First-principles data

According to WC, a (100) slab of NbW$_{8}$ intermetallic (#139) (slab thickness = 19.0 Å) has a calculated band-gap energy of 0.00 eV.
At the HSE06+D3 level, WMoSSe3 (P21/m) shows a calculated band-gap energy of 1.49 eV.
According to HSE06 hybrid DFT, the (11-20) surface of Ru5Rh (P-6m2) (5.4 Å film) has a calculated band-gap energy of 0.00 eV.
According to HSE06 hybrid DFT, rubidium gold copper telluride (Rb$_{2}$AuCuTe$_{2}$) (#12) has a calculated band-gap energy of 2.27 eV.
According to r2SCAN meta-GGA, Ti5In2Sn (I4/mmm) has a calculated band-gap energy of 0.00 eV.
According to HSE06 hybrid DFT, a (100) slab of Au$_{4}$Ag$_{5}$In intermetallic (#12) (slab thickness = 14.5 Å) has a calculated band-gap energy of 0.00 eV.
At the HSE06 hybrid DFT level, Hf3MoRu2 (P4/mmm) shows a calculated band-gap energy of 0.00 eV.
According to rVV10+SOC, NbAu$_{2}$ intermetallic (#139) has a calculated band-gap energy of 0.00 eV.